Cu (space group Fm-3m), cleavage through a sheet of interstitial B in the (100) plane, 3.92 B per nm² or 1 per 4 primitive cells of the plane, neutral cell, cut between atomic planes 1.79 Å apart by r²SCAN => normal traction Tn at rigid opening δ = 0.25 Å 18.6 GPa, normal traction Tn at rigid opening δ = 0.45 Å 22.3 GPa, normal traction Tn at rigid opening δ = 0.5 Å 22.3 GPa, normal traction Tn at rigid opening δ = 0.65 Å 21.5 GPa, normal traction Tn at rigid opening δ = 0.9 Å 17.8 GPa, normal traction Tn at rigid opening δ = 1.4 Å 10.3 GPa
Ru (space group P63/mmc, No. 194), decohesion at a (0001) layer of lead atoms substituting for ruthenium, 3.95 Pb per nm² or 1 per 4 primitive cells of the plane, neutral cell, cut between atomic planes 2.13 Å apart by r²SCAN (remark: r2SCAN probably overstates the clean faces' magnetism) => normal traction Tn at rigid opening δ = 0.25 Å 25.1 GPa, normal traction Tn at rigid opening δ = 0.45 Å 29.2 GPa, normal traction Tn at rigid opening δ = 0.52 Å 29.4 GPa, normal traction Tn at rigid opening δ = 0.65 Å 28.7 GPa, normal traction Tn at rigid opening δ = 0.9 Å 24.9 GPa, normal traction Tn at rigid opening δ = 1.4 Å 15.2 GPa
Nb (space group Im-3m, No. 229), mode I cleavage on (111), cut between atomic planes 0.95 Å apart by r²SCAN (remark: r2SCAN probably overstates the clean faces' magnetism) => normal traction Tn at rigid opening δ = 1.05 Å 29.1 GPa, normal traction Tn at rigid opening δ = 1.4 Å 23.6 GPa, normal traction Tn at rigid opening δ = 1.9 Å 14.0 GPa, normal traction Tn at rigid opening δ = 2.6 Å 7.13 GPa, normal traction Tn at rigid opening δ = 3.6 Å 2.63 GPa
MoSi2 (space group I4/mmm, No. 139), decohesion at a (001) layer of sulfur atoms substituting for silicon, C11b structure, 2.44 S per nm² or 1 per 4 primitive cells of the plane, neutral cell, cut between atomic planes 1.33 Å apart, with Si outermost on both sides by r²SCAN => normal traction Tn at rigid opening δ = 0.25 Å 24.0 GPa, normal traction Tn at rigid opening δ = 0.45 Å 29.7 GPa, normal traction Tn at rigid opening δ = 0.52 Å 30.1 GPa, normal traction Tn at rigid opening δ = 0.65 Å 29.1 GPa, normal traction Tn at rigid opening δ = 0.9 Å 24.2 GPa, normal traction Tn at rigid opening δ = 1.4 Å 14.3 GPa